DFT results

Task: estimate the LAK on r2SCAN geometries result for an O atom (bonded to 1 In, 1 Ga and 2 Zn; 3.76 Å from the defect) at interstitial H (charge +1; as a hydroxyl; nearest metals In at 2.5 Å, In at 2.6 Å, Ga at 2.6 Å, Zn at 2.7 Å and In at 2.7 Å) in amorphous indium gallium zinc oxide with an atomic ratio of In:Ga:Zn = 2:1:3 (remark: such values missed their lab check; a learned potential made the glass).
Answer: quadrupole coupling C_Q of ¹⁷O -2.14 MHz

Task: estimate the r²SCAN result for an O atom (bonded to 1 Ga and 2 Zn; to 2 Ga and 2 Zn without the defect; 2.16 Å from the defect) at interstitial H (charge +1; as a hydroxyl; nearest metals Ga at 2.5 Å, Zn at 2.6 Å, Ga at 3.2 Å, Zn at 3.3 Å and Ga at 3.3 Å) in amorphous Ga-Zn-O with Ga:Zn = 2:1 (remark: such values missed their lab check; a learned potential made the glass; includes a lasting rearrangement of the glass; the sign means little, as η is near 1).
Answer: quadrupole coupling C_Q of ¹⁷O 3.20 MHz and field-gradient asymmetry η 0.98

Task: estimate the HSE06 on r2SCAN geometries result for an O atom (bonded to 2 In and 1 Zn; to 2 In and 2 Zn without the defect; 3.57 Å from the defect) at an O vacancy with one H 2.6 Å away (charge -1; as H on metal; the missing O was bonded to 2 In and 2 Zn; the metals nearest to the vacant site are Zn at 1.6 Å, In at 1.9 Å, In at 2.1 Å, Zn at 2.5 Å and Zn at 3.5 Å) in amorphous indium gallium zinc oxide with an atomic ratio of In:Ga:Zn = 2:1:1 (remark: such values missed their lab check; a learned potential made the glass; metals trap two of the electrons, and in HSE06 such forms are almost never as stable as charge +1; the sign means little, as η is near 1).
Answer: quadrupole coupling C_Q of ¹⁷O -5.60 MHz

Q: What does HSE06 on r2SCAN geometries give for an O atom (bonded to 2 In, 1 Ga and 1 Zn; 3.04 Å from the defect) at an O vacancy (charge 0; the missing O was bonded to 1 In and 2 Ga; nearest metals Ga at 1.7 Å, Ga at 1.8 Å, In at 2.6 Å, In at 3.2 Å and Zn at 3.5 Å) in amorphous indium gallium zinc oxide with an atomic ratio of In:Ga:Zn = 2:3:1 (remark: such values missed their lab check; a learned potential made the glass)?
A: The quadrupole coupling C_Q of ¹⁷O is 3.93 MHz.

Q: What does r²SCAN give for an O atom (bonded to 1 In, 1 Ga and 2 Zn at 1.84 to 2.33 Å) in amorphous indium gallium zinc oxide with an atomic ratio of In:Ga:Zn = 2:1:2 (quenched sample no. 5, free of defects) (remark: such values missed their lab check; a learned potential made the glass)?
A: The quadrupole coupling C_Q of ¹⁷O is 4.11 MHz and the field-gradient asymmetry η is 0.73.

Task: estimate the LAK on r2SCAN geometries result for an O atom (bonded to 2 In and 2 Ga; 3.31 Å from the defect) at an O vacancy (charge 0; the missing O was bonded to 1 In and 2 Ga; nearest metals In at 1.5 Å, Ga at 1.9 Å, In at 3.2 Å, Ga at 3.2 Å and Ga at 3.4 Å) in amorphous In-Ga oxide (In:Ga = 2:1) (remark: such values missed their lab check; a learned potential made the glass; includes a lasting rearrangement of the glass).
Answer: quadrupole coupling C_Q of ¹⁷O -2.38 MHz

Q: What does HSE06 on r2SCAN geometries give for an O atom (bonded to 2 In and 2 Zn; 2.82 Å from the defect) at an O vacancy (charge +2; the missing O was bonded to 1 In and 2 Ga; nearest metals In at 2.4 Å, Ga at 2.4 Å, Zn at 2.7 Å, Zn at 2.8 Å and Zn at 3.0 Å) in amorphous indium gallium zinc oxide with an atomic ratio of In:Ga:Zn = 1:2:1 (remark: such values missed their lab check; a learned potential made the glass)?
A: The quadrupole coupling C_Q of ¹⁷O is 2.26 MHz.

Task: estimate the HSE06 on r2SCAN geometries result for an O atom (bonded to 1 Ga and 3 Zn; 2.80 Å from the defect) at an O vacancy holding two H (charge 0; as two H on metals; the missing O was bonded to 1 Ga and 3 Zn; nearest metals Ga at 1.6 Å, Zn at 2.1 Å, Zn at 2.2 Å, Zn at 3.0 Å and Zn at 3.5 Å) in amorphous Ga-Zn-O with Ga:Zn = 1:5 (remark: such values missed their lab check; a learned potential made the glass; includes a lasting rearrangement of the glass).
Answer: quadrupole coupling C_Q of ¹⁷O 2.20 MHz

Q: What does LAK on r2SCAN geometries give for an O atom (bonded to 3 In; 2.69 Å from the defect) at an O vacancy holding two H (charge 0; as two H on metals; the missing O was bonded to 3 In; nearest metals In at 1.8 Å, In at 2.3 Å, In at 2.4 Å, In at 3.1 Å and In at 3.3 Å) in amorphous In-Zn-O with In:Zn = 5:1 (remark: such values missed their lab check; a learned potential made the glass)?
A: The quadrupole coupling C_Q of ¹⁷O is 4.27 MHz.

Task: estimate the HSE06 on r2SCAN geometries result for an O atom (bonded to 2 In and 1 Zn at 1.94 to 2.09 Å) in amorphous In-Zn oxide (In:Zn = 2:1) (defect-free, quenched sample 5) (remark: such values missed their lab check; a learned potential made the glass; the sign means little, as η is near 1).
Answer: quadrupole coupling C_Q of ¹⁷O -4.47 MHz

Q: What does LAK on r2SCAN geometries give for an O atom (bonded to 1 In and 2 Ga; 3.97 Å from the defect) at interstitial H (charge +1; as a hydroxyl; nearest metals Ga at 2.4 Å, Ga at 2.5 Å, Ga at 2.6 Å, In at 2.8 Å and Ga at 2.8 Å) in amorphous In-Ga oxide (In:Ga = 1:5) (remark: such values missed their lab check; a learned potential made the glass; the sign means little, as η is near 1)?
A: The quadrupole coupling C_Q of ¹⁷O is -4.06 MHz.

Task: estimate the LAK on r2SCAN geometries result for an O atom (of a hydroxyl; neighbours In at 2.19 Å (which has 6 O), In at 2.27 Å (6 O), In at 2.29 Å (5 O); H at 0.973 Å; 0.97 Å from the defect) at interstitial H (charge -1; as a hydroxyl; nearest metals In at 2.6 Å, In at 2.7 Å, In at 2.7 Å, In at 2.9 Å and In at 3.5 Å) in a-In2O3 (remark: such values missed their lab check; a learned potential made the glass; it may ionize in a larger cell; metals trap two of the electrons, and in HSE06 such forms are almost never as stable as charge +1; includes a lasting rearrangement of the glass).
Answer: quadrupole coupling C_Q of ¹⁷O -5.98 MHz and field-gradient asymmetry η 0.17

Task: estimate the r²SCAN result for an O atom (bonded to 1 In and 2 Ga at 1.81 to 2.08 Å) in amorphous indium gallium zinc oxide with an atomic ratio of In:Ga:Zn = 1:4:1 (quenched sample no. 6, free of defects) (remark: such values missed their lab check; a learned potential made the glass).
Answer: quadrupole coupling C_Q of ¹⁷O 4.47 MHz and field-gradient asymmetry η 0.51

Q: What does LAK on r2SCAN geometries give for an O atom (bonded to 1 In, 1 Ga and 1 Zn; 3.30 Å from the defect) at an O vacancy (charge 0; the missing O was bonded to 1 In, 1 Ga and 1 Zn; nearest metals In at 1.8 Å, Ga at 2.5 Å, Zn at 2.6 Å, Zn at 2.7 Å and In at 3.3 Å) in amorphous In-Ga-Zn oxide (In:Ga:Zn = 3:2:1) (remark: such values missed their lab check; a learned potential made the glass; it may ionize in a larger cell)?
A: The quadrupole coupling C_Q of ¹⁷O is 4.20 MHz.

Task: estimate the HSE06 on r2SCAN geometries result for an O atom (bonded to 1 In and 2 Zn; to 2 In and 2 Zn without the defect; 2.67 Å from the defect) at an O vacancy holding two H (charge 0; as two H on metals; the missing O was bonded to 3 In and 1 Zn; nearest metals Zn at 1.9 Å, In at 2.1 Å, In at 2.2 Å, In at 2.8 Å and In at 3.0 Å) in amorphous In-Zn-O with In:Zn = 1:1 (remark: such values missed their lab check; a learned potential made the glass).
Answer: quadrupole coupling C_Q of ¹⁷O 5.37 MHz

Q: What does HSE06 on r2SCAN geometries give for an O atom (bonded to 1 Ga and 2 Zn at 1.81 to 1.96 Å) in amorphous Ga-Zn oxide (Ga:Zn = 1:1) (defect-free, quenched sample 5) (remark: such values missed their lab check; a learned potential made the glass)?
A: The quadrupole coupling C_Q of ¹⁷O is 4.42 MHz.

Q: What does HSE06 on r2SCAN geometries give for an O atom (bonded to 2 Ga and 1 Zn at 1.80 to 1.85 Å) in amorphous Ga-Zn-O with Ga:Zn = 1:2 (quenched sample no. 7, free of defects) (remark: such values missed their lab check; a learned potential made the glass)?
A: The quadrupole coupling C_Q of ¹⁷O is 5.23 MHz.

Q: What does r²SCAN give for an O atom (bonded to 2 Ga and 1 Zn; 3.69 Å from the defect) at interstitial H (charge +1; as a hydroxyl; nearest metals Ga at 2.5 Å, Zn at 2.6 Å, Ga at 2.7 Å, In at 2.7 Å and In at 2.8 Å) in amorphous indium gallium zinc oxide with an atomic ratio of In:Ga:Zn = 1:1:2 (remark: such values missed their lab check; a learned potential made the glass; includes a lasting rearrangement of the glass)?
A: The quadrupole coupling C_Q of ¹⁷O is 4.52 MHz and the field-gradient asymmetry η is 0.26.

Q: What does HSE06 on r2SCAN geometries give for an O atom (bonded to 2 Ga and 1 Zn; 2.41 Å from the defect) at interstitial H (charge -1; as H on metal; nearest metals Zn at 1.7 Å, Ga at 1.9 Å, Zn at 2.1 Å, Ga at 2.4 Å and Zn at 2.9 Å) in amorphous indium gallium zinc oxide with an atomic ratio of In:Ga:Zn = 1:3:6 (remark: such values missed their lab check; a learned potential made the glass; usually not the lowest form at this charge)?
A: The quadrupole coupling C_Q of ¹⁷O is 5.54 MHz.

Q: What does r²SCAN give for an O atom (bonded to 2 Ga and 1 Zn at 1.85 to 1.92 Å) in amorphous indium gallium zinc oxide with an atomic ratio of In:Ga:Zn = 1:3:2 (quenched sample no. 8, free of defects) (remark: such values missed their lab check; a learned potential made the glass)?
A: The quadrupole coupling C_Q of ¹⁷O is 5.76 MHz and the field-gradient asymmetry η is 0.22.

Task: estimate the LAK on r2SCAN geometries result for an O atom (bonded to 2 In and 2 Zn; 3.32 Å from the defect) at an O vacancy (charge +2; the missing O was bonded to 1 In and 3 Zn; nearest metals Zn at 2.3 Å, In at 2.4 Å, Zn at 2.8 Å, Zn at 2.9 Å and Zn at 3.0 Å) in amorphous In-Zn-O with In:Zn = 1:2 (remark: such values missed their lab check; a learned potential made the glass).
Answer: quadrupole coupling C_Q of ¹⁷O 1.41 MHz

Q: What does LAK on r2SCAN geometries give for an O atom (bonded to 1 In and 2 Ga; 2.77 Å from the defect) at an O vacancy holding two H (charge 0; as two H on metals; the missing O was bonded to 2 Ga and 1 Zn; nearest metals Ga at 1.6 Å, Ga at 2.1 Å, Zn at 2.1 Å, Ga at 3.2 Å and In at 3.5 Å) in amorphous indium gallium zinc oxide with an atomic ratio of In:Ga:Zn = 10:1:1 (remark: such values missed their lab check; a learned potential made the glass; includes a lasting rearrangement of the glass)?
A: The quadrupole coupling C_Q of ¹⁷O is 5.94 MHz.

Task: estimate the HSE06 on r2SCAN geometries result for an O atom (bonded to 3 Ga; 3.56 Å from the defect) at an O vacancy (charge 0; the missing O was bonded to 3 Ga; nearest metals Ga at 1.5 Å, Ga at 1.6 Å, Ga at 2.1 Å, Ga at 3.6 Å and Ga at 3.7 Å) in amorphous Ga-Zn-O with Ga:Zn = 5:1 (remark: such values missed their lab check; a learned potential made the glass).
Answer: quadrupole coupling C_Q of ¹⁷O 4.38 MHz

Task: estimate the HSE06 on r2SCAN geometries result for an O atom (bonded to 3 Ga; 3.14 Å from the defect) at interstitial H (charge -1; as a hydroxyl; nearest metals Ga at 2.4 Å, Ga at 2.4 Å, Ga at 2.5 Å, Ga at 3.0 Å and Ga at 3.2 Å) in amorphous Ga2O3 (remark: such values missed their lab check; a learned potential made the glass; metals trap two of the electrons).
Answer: quadrupole coupling C_Q of ¹⁷O 5.26 MHz